Simulation summary

a-InGaZnO4 (cooling rate 270 K/ps), Zn atom (bonded to 5 O at 1.92 to 2.30 Å), quenched structure 4, no defects / HSE06 on r2SCAN geometries (remark: such values missed their lab check; a learned potential made the glass) / C_Q(⁶⁷Zn): -32.5 MHz